Simulation summary

Si2Cl6 adsorption on Si(100)-2×1 with a single Cl on each atom of every dimer (associative (non-dissociative) adsorption at 0.85 nm⁻²) was studied in r²SCAN+rVV10 (remark: not checked against measurements), where its ΔE_ads (negative means binding) equals -0.41 eV.
Within rev-vdW-DF2//r²SCAN+rVV10, the reaction O-[C2H6ClSi]* + MoCl5 → O-MoCl4* + [C2H6ClSi]Cl at a full inhibitor layer of dichlorodimethylsilane (bound by SiMe2Cl2 + H* → SiC2H6Cl* + HCl; 3.6 per nm²), less one molecule per cell, on a-Al2O3 (7.2 OH/nm²) (surface cell area 1.11 nm²) (remark: not checked against measurements; one patch of a glass that a learned potential made; the separated products may be too high; the slab has a lower form) is found to have an E(separated products) − E(separated reactants) of -0.38 eV.
an isolated Cu adatom at an Co-alloyed B-type step edge on Cu(111) (Co in alternate edge sites) was studied in RPBE (remark: the added element's arrangement is assumed), where its relative energy of the lower-edge step site (terrace = 0) equals -0.579 eV.
Within PBE0-D3(BJ)//ωB97X-D3(BJ), H⁻ formation from gaseous InHBr2 by electron-induced ion-pair dissociation, leaving InBr2⁺ (remark: not checked against measurements) is found to have a thermochemical onset at 0 K of 9.89 eV.